First-principles data

NaGe2N3 (Cmc21) was studied in r2SCAN meta-GGA, where its theoretical density equals 4.77 g/cm^3, its decomposition energy ΔEd (compound minus competing phases) equals 31 meV/atom and its cohesive energy per atom equals 4.18 eV atom⁻¹.